CoHf8RhZn2 (No. 139); LDA; D(E) averaged from about 0.4 eV below to about 0.4 eV above E_F 0.723 states/eV per atom; maximum atom-resolved spin moment 0.001 Bohr magnetons
diyttrium carbide electride; r2SCAN; D(E) averaged from about 0.4 eV below to about 0.4 eV above E_F 0.689 states/eV per atom
WHf3S8 (P-6m2); r2SCAN+rVV10; D(E) averaged from about 0.4 eV below to about 0.4 eV above E_F 0.224 states/eV per atom
Rh9Ta2Zr (No. 164), uniaxial strain ∥ [11-20]: -2%; HSE06; D(E) averaged from about 0.4 eV below to about 0.4 eV above E_F 0.405 states/eV per atom; strain energy 8.208 meV/atom; uniaxial stress (+ tensile, − compressive) -9.353 GPa